DFT results

r²SCAN run on La₂Ru₃Si₅ (space group Ibam) finished: reflectivity for light of wavelength 450 nm = 41 %, reflectivity for light of wavelength 550 nm = 45 %, reflectivity for light of wavelength 633 nm = 46 %, reflectivity for light of wavelength 650 nm = 46 %
r²SCAN run on RbLa(NH₂)₄ (space group C2/c) finished: hole effective mass at 2° from the a axis = 2.4 m0, mh* (∥ b) = 3.1 m0, hole mass 2° off the ab-plane normal = 7.1 m0
r²SCAN run on InMo₆S₈ (space group R3̄) finished: average interband ε₂ between 800 and 2500 nm = 14
r2SCAN+rVV10 run on Y₈CTe₃Se₃ (space group R3̄m) finished: Y 4d electron count per atom (filled states) = 2.2, C 2p electron count per atom (filled states) = 3.3, C 2p-band center vs. EF (occupied states) = -2.64 eV, Te 5s electron count per atom (filled states) = 1.6, Te 5s-band center vs. EF (occupied states) = -12.56 eV, Te 5p electron count per atom (filled states) = 4.5
r2SCAN+rVV10 run on Sr₂Sb₂O₂Te₃ (space group C2/m) finished: ⟨V_Bader⟩(Sr) = 18.8 Å³, ⟨V_Bader⟩(Sb) = 24.1 Å³, ⟨V_Bader⟩(O) = 15.6 Å³, ⟨V_Bader⟩(Te) = 41.8 Å³
r2SCAN+rVV10 shifted to the HSE06 gap run on C₁₃H₉CdNO₄ (space group C2/c) finished: principal index of refraction at λ = 589 nm with vibration direction 49° from c = 1.53, refractive index nb at 589 nm = 1.85, n(589 nm) at 31° from the a axis = 1.92
r²SCAN run on Na₆OBr₄ (space group R3̄c) finished: valence-band separation Ev1 − Ev2 = 0.15 eV
r2SCAN+rVV10 run on Rb₂ZnCrS₄ (space group Fddd) finished: effective mass of electrons along the crystallographic a axis = 3.2 m0, me*[010] = 5.5 m0, c-axis electron effective mass = 46 m0